First-principles data

compound	system	functional	remark	conversion energy ΔE_conv [eV]
bare CoO(100) surface	reaction Co* + BCl3(g) → [1 B in Co's place, with 1 Cl adsorbed]* + CoCl2(g) at a top Co atom (originally bonded to 5 O), 1.42 nm^2 surface supercell	rev-vdW-DF2//r²SCAN+rVV10	not checked against measurements; its electronic state is in doubt	-1.28
bare bixbyite In2O3(111)	reaction In* + WF6(g) → [1 W in In's place, with 3 F adsorbed]* + InF3(g) at a top In atom (originally bonded to 5 O), 1.78 nm² cell	RPBE//r²SCAN+rVV10	not checked against measurements	-0.33
clean β-Ga2O3(010) surface	reaction Ga* + 2 Zn(CH3)2(g) → [2 Zn in Ga's place, with 1 CH3 adsorbed]* + Ga(CH3)3(g) at a top Ga atom (originally bonded to 3 O), 1.37 nm^2 surface supercell	rev-vdW-DF2//r²SCAN+rVV10	not checked against measurements; the surface is metastable, as it has a lower form	-2.18
(110)-oriented rutile SnO2 with a bare surface	reaction Sn* + WF6(g) → [1 W in Sn's place, with 2 F adsorbed]* + SnF4(g) at a top Sn atom (originally bonded to 5 O), 1.29 nm^2 surface supercell	RPBE//r²SCAN+rVV10	not checked against measurements; sensitive to the slab's thickness	1.42
bare MgO(100) surface	reaction Mg* + TiCl4(g) → [1 Ti in Mg's place, with 2 Cl adsorbed]* + MgCl2(g) at a top Mg atom (originally bonded to 5 O), 1.41 nm^2 surface supercell	HSE06-D3(BJ)//r²SCAN+rVV10	not checked against measurements	-0.88
uncovered monoclinic ZrO2 (-111)	reaction Zr* + 2 BCl3(g) → [2 B in Zr's place, with 2 Cl adsorbed]* + ZrCl4(g) at a top Zr atom (originally bonded to 6 O), 1.33 nm^2 surface supercell	r²SCAN+rVV10	not checked against measurements	-4.92
(110)-oriented rutile TiO2 with a bare surface	reaction Ti* + WCl6(g) → [1 W in Ti's place, with 2 Cl adsorbed]* + TiCl4(g) at a top Ti atom (originally bonded to 5 O), 1.15 nm^2 surface supercell	r²SCAN+rVV10	not checked against measurements; sensitive to the slab's thickness	-1.33
bare amorphous HfO2 surface	reaction Hf* + MoF6(g) → [1 Mo in Hf's place, with 2 F adsorbed]* + HfF4(g) at a top Hf atom (originally bonded to 5 O), 1.19 nm^2 surface supercell	rev-vdW-DF2//r²SCAN+rVV10	not checked against measurements; one patch of a glass that a learned potential made	-3.38